Computed values

La$_2$SiN$_2$S$_2$ (Pmmn); r2SCAN+rVV10; V/N 18.5 A^3/atom
GeB2Se5 (I41/a); r2SCAN+rVV10; net magnetization 0.00 Bohr magnetons per atom
GeReO$_4$ (Cmmm); r2SCAN meta-GGA; modulus of rigidity 113 GPa; Young modulus 296 GPa
ordered Sn$_{0.25}$Ge$_{0.5}$Si$_{0.25}$ (R$\bar{3}$m); r2SCAN meta-GGA; density 4.84 g cm⁻³; energy above the convex hull of competing phases 80 meV/atom; atomisation energy per atom 3.84 eV atom⁻¹; density of states at the Fermi energy 0.01 per eV per atom
HfCuAg2 (P4/nmm); r2SCAN meta-GGA; density 11.18 g cm⁻³; energy above the convex hull of competing phases 37 meV/atom; atomisation energy per atom 4.06 eV atom⁻¹; density of states at the Fermi energy 0.28 per eV per atom
Bi2Sb2PoSe2 (R-3m); r2SCAN+D4; net magnetization 0.00 Bohr magnetons per atom
WRu$_4$ (Cmcm); r2SCAN meta-GGA; V/N 14.0 A^3/atom
Zr$_3$VPd$_4$Pb$_4$ (P$\bar{4}$3m), (100) face; r2SCAN meta-GGA; surface energy γ 1.33 J/m2
InTa$_2$N$_2$ (Cmc2$_1$); r2SCAN meta-GGA; enthalpy of formation -1.04 eV atom⁻¹
FeIr3 (I4/mmm), (213) surface; r2SCAN meta-GGA; work function Φ 4.94 eV
AlHTe (P2$_1$/c); r2SCAN+rVV10; enthalpy of formation -0.30 eV atom⁻¹
GaZr3N5 (Cmc21); r2SCAN meta-GGA; net magnetization 0.00 Bohr magnetons per atom
Mn2RhCu3 (P4/mmm); r2SCAN meta-GGA; enthalpy of formation -0.17 eV atom⁻¹
Pt$_2$ThO$_4$ (I4$_1$/a), (211) face; r2SCAN meta-GGA (remark: may be polar); surface energy γ 1.29 J/m2
OsBeSi (Pnma), (210) surface; r2SCAN meta-GGA; surface energy γ 2.36 J/m2
Mg2Sc2Se5 (P-3m1); r2SCAN+rVV10; V/N 23.1 A^3/atom
ScNi$_2$Al$_2$Si (P6$_3$/mmc); a learned potential, on a structure that the potential relaxed and DFT didn't; volume after relaxation with a machine-learning interatomic potential instead of DFT 14.10 A^3/atom; MLFF formation energy E$_{form}$ of the MLFF-optimised structure without DFT re-optimisation -0.559 eV atom⁻¹; machine-learned force field energy above the hull of competing phases (MLFF-optimised geometry, not optimised by DFT) 177 meV/atom
Mo$_2$MnB$_2$ (P4/mbm), (110) face; r2SCAN+rVV10; surface energy γ 3.73 J/m2
Cs$_4$SnGe$_8$ (I4mm); r2SCAN meta-GGA; enthalpy of formation -0.19 eV atom⁻¹
TaFeB (Pnma); r2SCAN meta-GGA; highest magnetic moment on any atom 2.00 μB; magnetization 0.67 T; magnitude of the spin polarization at the Fermi level 24 %; ferromagnetic stabilization energy relative to the lowest competing magnetic order 45 meV per magnetic atom
Mn$_3$Zn$_2$Ge$_5$ (Cmcm); r2SCAN meta-GGA; density 6.27 g cm⁻³; energy above the convex hull of competing phases 84 meV/atom; atomisation energy per atom 3.22 eV atom⁻¹; density of states at the Fermi energy 0.38 per eV per atom
Zn$_2$AlO$_2$(AsO$_4$) (Aem2); r2SCAN+rVV10; V/N 10.4 A^3/atom
NiIn2O5 (P21/c); r2SCAN+U; density 6.77 g cm⁻³; energy above the convex hull of competing phases 249 meV/atom
CaCu$_3$SnTc$_3$O$_{12}$ (P2$_1$/m); r2SCAN+U; μ₀M (noncollinearity allowed) 0.10 T; net magnetic moment per magnetic atom with unconstrained spin directions 0.29 μB
KTlBiF$_6$ (Pc); r2SCAN meta-GGA; bulk modulus K 33 GPa
Ni$_3$Fe$_8$TeO$_{18}$ (P3); r2SCAN+U; V/N 10.3 A^3/atom
CaTaWC (Cmcm); r2SCAN meta-GGA; enthalpy of formation -0.26 eV atom⁻¹
BaLaYMnO$_6$ (P2$_1$); r2SCAN+U; net magnetization 0.00 Bohr magnetons per atom
Be$_4$Ga$_2$Ge$_3$SiN$_{10}$ (P2); r2SCANh; density 4.96 g cm⁻³
Mo$_5$O$_{14}$Cl$_2$ (P2$_1$); r2SCAN+rVV10; enthalpy of formation -1.98 eV atom⁻¹
MgTi$_2$CN$_2$ (P$\bar{3}$m1); PBEsol+DMFT at 600 K with a fixed double counting, paramagnetic; PM-state E$_{gap}$ (DMFT) 0.0 eV; DMFT mass enhancement 1/Z 1.05; Sommerfeld coefficient γ per formula unit from DMFT 1.4 mJ/(mol K²); largest equal-time local moment along one axis in DMFT 1.48 μB; largest long-lived local moment of the paramagnet along a single axis from dynamical mean-field theory 0.05 μB
MnSb$_2$Se$_4$ (R$\bar{3}$m); r2SCAN+rVV10; highest magnetic moment on any atom 4.39 μB; magnetization 0.00 T; ferromagnetic stabilization energy relative to the lowest competing magnetic order -2.1 meV per magnetic atom